Simulation summary

Q: What does HSE06 on r2SCAN geometries give for an O atom (bonded to 2 In and 1 Zn; 3.06 Å from the defect) at an O vacancy (charge +2; the missing O was bonded to 1 In, 1 Ga and 1 Zn; nearest metals Ga at 2.2 Å, In at 2.3 Å, Zn at 2.3 Å, Zn at 2.7 Å and Zn at 3.2 Å) in melt-quenched amorphous InGaZnO4 (quench rate 3 K/ps) (remark: such values missed their lab check; a learned potential made the glass)?
A: The ¹⁷O NMR quadrupolar coupling parameter C_Q is 4.83 MHz.

Q: What does HSE06 on r2SCAN geometries give for an O atom (bonded to 2 In, 1 Ga and 1 Zn; 3.08 Å from the defect) at an O vacancy (charge 0; the missing O was bonded to 1 Ga and 2 Zn; nearest metals Ga at 1.6 Å, Zn at 1.7 Å, Zn at 1.7 Å, Zn at 3.0 Å and Zn at 3.2 Å) in non-crystalline In–Ga–Zn oxide with [In]:[Ga]:[Zn] = 5:1:3 (remark: such values missed their lab check; a learned potential made the glass)?
A: The ¹⁷O NMR quadrupolar coupling parameter C_Q is 1.90 MHz.

Q: What does LAK on r2SCAN geometries give for an O atom (bonded to 1 In, 1 Ga and 1 Zn; 3.44 Å from the defect) at an O vacancy holding two H (charge +2; as one H on metal and a hydroxyl; the missing O was bonded to 2 Ga and 1 Zn; nearest metals Ga at 1.8 Å, Ga at 1.9 Å, Zn at 2.1 Å, Ga at 2.5 Å and Ga at 3.7 Å) in non-crystalline In–Ga–Zn oxide with [In]:[Ga]:[Zn] = 2:1:1 (remark: such values missed their lab check; a learned potential made the glass)?
A: The ¹⁷O NMR quadrupolar coupling parameter C_Q is 4.16 MHz.